crystal  symmetry  case  theory  volume occupied by a single inserted Be atom [Å3]  change in total magnetic moment of the cell on adding one Be atom [Bohr magnetons]
Y-Co-Ga compound Y$_4$CoGa$_{12}$  Im-3m, no. 229  Be$_\text{i}$ center  DFT (r2SCAN)  13.4  0.00
MnGeN2  Pna21  interstitial Be  DFT (r2SCAN)  12.0  0.00